{"compound": "PdPtSi2", "space_group": "#31", "system": "under uniaxial strain of +2% in the [010] direction, other dimensions fixed", "method": "DFT (PBE)", "mean NN distance [Å]": 2.458, "distance from silicon to the closest atom in its first coordination shell [Å]": 2.449, "longest Si bond length in the first coordination shell [Å]": 2.897}
{"compound": "Al2BiLaO6", "space_group": "#155", "system": "same cell size and shape as LaRu2BiO6", "method": "DFT (PBE)", "calculated lowest direct band-gap energy E_dir [eV]": 2.098}
{"compound": "Br6FeRu", "system": "two-dimensional structure, +0.8% equibiaxial in-plane strain", "method": "DFT (PBEsol)", "remark": "doubtful", "mean NN distance [Å]": 2.477, "thickness between the outermost atoms [Å]": 2.821, "distance from bromine to the closest atom in its first coordination shell [Å]": 2.471, "longest Br bond length in the first coordination shell [Å]": 2.520}
{"compound": "CCu3Hg", "space_group": "#221", "method": "DFT (PBE)", "compression modulus [GPa]": 136}